Formula	Case	Functional	Remark	Site spin magnetisation (Voronoi-cell integration) [electrons]
zircon-type ZrSiO<sub>4</sub>	La<sub>Zr</sub>-N<sub>O</sub> associate, charge 0, spin 1, about Cs symmetry, nucleus: O with 1 Si at 1.60 Å and 2 Zr at 2.14 to 2.27 Å, 2.69 Å from the atom with the most spin, mean of 2 alike	r2SCAN on HSE06 geometries	the ground state is unsure	0.040
diamond cubic elemental silicon	Au<sub>Si</sub>-Mn<sub>i</sub> associate, charge 0, spin 2, about Cs symmetry, nucleus: Si with 3 Si at 2.33 to 2.38 Å, 1 Au at 2.44 Å and 1 Mn at 2.77 Å, 2.77 Å from the atom with the most spin	DD-PBE0 on HSE06 geometries	sensitive to the k-mesh	0.073